SiHCl3* → SiCl3* + H* on Ni/Si-terminated NiSi(111) with 1.9 (EtCp) per nm² already adsorbed, simulation cell of 1.54 nm² in the surface plane | r2SCAN+rVV10//rev-vdW-DF2 (remark: the same calculation in rev-vdW-DF2 missed its lab check on clean surfaces' barriers; the saddle is mainly another motion than the bond's breaking; the clean surface's cell may differ in width) | coverage-induced shift of the transition-state energy from its clean-surface value, both relative to the gas phase -0.09 eV
fluorinated monoclinic HfO2(001), with 7.6 bridging F per nm², surface Hf atom (bonded to 4 O and 2 F, and to N of the adsorbate; 1.0 Å below the adsorbate-free surface's top heavy atom) beside intact adsorbed aniline, coverage 0.95 per nm² | PBEsol ΔSCF on r2SCAN+rVV10 geometries (remark: its lab check passed, but had no case like this; one of several forms of this termination; the surface is metastable, as it has a lower form; less sure for a transition metal in a compound) | XPS chemical shift of Hf 4f7/2 from the substrate component -0.03 eV
a-In2O3, O atom (neighbours In at 2.11 Å (which has 5 O), In at 2.15 Å (5 O), In at 2.19 Å (6 O)), quenched, defect-free, sample ID 7, 1 eV broadening applied, energy calibrant: measured ZnO peak | r2SCAN with a full core hole (remark: not checked against measurements; a learned potential made the glass) | cross section at the 1st of 2 maxima in the O K-edge NEXAFS spectrum 1.04 Mb | cross section at the 2nd of 2 maxima in the O K-edge NEXAFS 0.75 Mb
antipolar orthorhombic (Pbca) Hf0.25Zr0.75O2 with Y on 6.25% of the cation sites and compensating vacancies on 1.56% of the O sites, stress-free, one quasi-random Zr23Hf7Y2O63 cell | r2SCAN+rVV10 (remark: not checked against measurements) | total energy relative to the ferroelectric orthorhombic phase (Pca21) -11.0 meV per formula unit
iridium in Fm-3m, #225, adsorbed H* on the (111) facet, H adsorbed mid-terrace on unreconstructed vicinal (332), coordinated to 2 terrace Ir, close-packed B-type steps (triangular microfacet), terrace width 12.5 Å, one H per 8.1 Å of step | DFT-PBEsol | Δz above the unrelaxed top layer of the terrace 1.12 Å | d_min(H-Ir) 1.80 Å
tetragonal magnesium fluoride, Mn_Mg center | DFT-HSE06 (remark: this method missed its lab check on levels) | emission linewidth at room temperature for electron capture by the +1 charge state 1.05 eV
otherwise hydrogen-saturated 2×1 silicon (001) surface, band of the Si-Si stretch of SiH3 bonded to Si (mixed with the motion of the slab's own bonds; one mode per cell) at the reacting site after the step Si2H6(g) → SiH3* + SiH3* (at the two atoms of one dimer (bare Si and bare C)), lateral cell size 2.4 nm² | DFT-PBEsol (remark: the product may have lower forms; less sure, as it couples to atoms that were held) | harmonic frequency ω 438 1/cm
h-boron nitride in P6_3/mmc, #194, (N_B–H_i) defect complex, at the measured lattice, charge 0, spin 1/2, about Cs symmetry, nucleus: N with 1 H at 1.00 Å and 2 B at 1.42 Å, 2.41 Å from the atom with the most spin | DFT-HSE06 (remark: the sign means little, as η is near 1) | e²Qq/h (¹⁴N) 1.80 MHz | EFG asymmetry parameter η 0.95
platinum in Fm-3m, #225, W_Pt at the 60° 1/2⟨110⟩ dislocation, b = 1/2⟨110⟩, line direction ⟨110⟩, slip plane (111), defect spacing of 8.3 Å along the line | RPBE on PBEsol geometries (remark: the same calculation in r2SCAN missed its lab check in other metals; only the best place tried, as it's hardly bound or is repelled) | segregation energy to the dislocation, sign chosen so that positive means attraction -0.01 eV
hexagonal lanthana in P-3m1, #164, Mn_La center, charge 0, spin 2, about C1 symmetry, nucleus: O with 1 Mn at 1.93 Å and 3 La at 2.40 to 2.43 Å, 1.93 Å from the atom with the most spin | r2SCAN on HSE06 geometries | ¹⁷O C_Q -3.00 MHz | net spin within the atom's Voronoi cell 0.034 electrons
interstitial H in non-crystalline Sn-Zn oxide of metal ratio Sn:Zn = 1:1, 155-atom model no. 2 | HISS (remark: a learned potential made the glass; the activation energy is too high, to judge by measurements on In-Ga-Zn oxides) | E_m (long-range, from the deepest site), q = +1 1.26 eV
wurtzite AlN in P63mc, Sc on Al's site next to Ti on Al's site, charge 0, spin 1/2, about Cs symmetry | DD-PBE0 on HSE06 geometries | total net spin on aluminum atoms 0.04 electrons | total net spin on nitrogen atoms 0.09 electrons | total net spin on scandium atoms 0.03 electrons | total net spin on titanium atoms 0.83 electrons